{"compound": "Ruddlesden-Popper Sr2TiO4 with 2 La for Sr and 2 Na for Sr in 4 formula units", "system": "lowest arrangement found, stress-free, space group Cmm2", "method": "r2SCAN+rVV10", "remark": "not checked against measurements", "effective number of neighbours coordinating sodium": 7.9, "maximum Na displacement from the ideal position [Å]": 0.15, "mean bond distance around Sr [Å]": 2.636, "minimum first-shell bond length R_min of Sr [Å]": 2.393, "effective number of neighbours coordinating strontium": 8.5, "maximum Sr displacement from the ideal position [Å]": 0.09}
{"compound": "inward diffusion of N at the Si-terminated MnP-type RhSi(011) surface", "system": "axes b < a < c, 1.3 N atoms/nm², from its most stable site up to 2.15 Å deep to that 2.15 to 4.3 Å deep", "method": "rev-vdW-DF2", "remark": "not checked against measurements; a whole plane shifted sideways, so it may depend on the slab's size", "overall electronic energy barrier (w/o ZPVE) [eV]": 1.35, "ΔE_ZPE (transition state minus initial state) [eV]": -0.04, "pre-exponential factor k_0 of the rate coefficient at 300 °C [s⁻¹]": 9.6e+12}
{"compound": "the aqueous cleavage of the Si-Ge bond of SiH2(GeH3)-GeH3 (a cluster model of SiGe) by HF", "system": "3 further explicit waters, etchant at 1 mol/L, an alternative to the lowest path found, associative path", "method": "LC-ωPBE-D3(BJ)/SMD//B3LYP-D4", "remark": "this method missed its lab check; ωB97M-V's barriers for Ge and SiGe are far above those from measured etch rates", "largest free energy barrier at 25 °C measured from the reactants or any preceding minimum [kJ mol⁻¹]": 111.9}
{"compound": "gas-phase ion-pair formation e⁻ + Hf(NEt2)4 → Hf(NEt2)3⁺ (rearranged) + NEt2⁻ + e⁻", "method": "B2GP-PLYP-D3(BJ)//ωB97X-D3(BJ)", "remark": "not checked against measurements", "thermodynamic threshold energy at 0 K [eV]": 8.07}
{"compound": "amorphous In-Ga-Zn oxide (In:Ga:Zn = 4:2:3)", "system": "H atom (of a hydroxyl; nearest O at 0.983 and 1.86 Å; its O has In at 2.11 Å (which has 6 O), In at 2.24 Å (6 O)) at interstitial H (charge -1; as a hydroxyl; nearest metals In at 2.4 Å, In at 2.5 Å, Ga at 2.9 Å, Ga at 2.9 Å and In at 3.1 Å)", "method": "LAK on r2SCAN geometries", "remark": "such values missed their lab check, which had only other elements; a learned potential made the glass; it may ionize in a larger cell; metals trap two of the electrons, and in HSE06 such forms are almost never as stable as charge +1; includes a lasting rearrangement of the glass", "nuclear quadrupole coupling constant C_Q of ²H [MHz]": 0.238, "η_Q": 0.12}
{"compound": "polar orthorhombic (Pca21) Hf0.5Zr0.5O2 with Si on 6.25% of the cation sites", "system": "(111) film, -2% biaxial strain, one Hf15Zr15Si2O64 SQS", "method": "r2SCAN", "remark": "not checked against measurements", "theoretical VBM–CBM gap (counting any defect levels) [eV]": 4.6}
{"compound": "Zr3Ga5", "space_group": "Cmcm", "system": "r2SCAN structure, axes b < a < c", "method": "LAK", "G/A (ballistic) across (111) [×10¹⁵ S/m²]": 0.323}
{"compound": "glassy Si3N4", "system": "reaction Si-N + HF → Si-F + H-N of one molecule with one Si-N bond, single 1.78 Å bond picked for low TS energy, attacked Si 4-fold coordinated by N, leaving N 3-fold coordinated by Si with its other bonds at 116° and 125° to this one", "method": "PBE0-D3(BJ) on r2SCAN+rVV10 geometries", "remark": "a learned potential made the glass; the attacked bond doesn't fully break", "theoretical zone-centre energy gap of the cell at the reaction's saddle point [eV]": 5.08, "theoretical band gap E_g of the simulation cell (Γ point, product) [eV]": 4.63}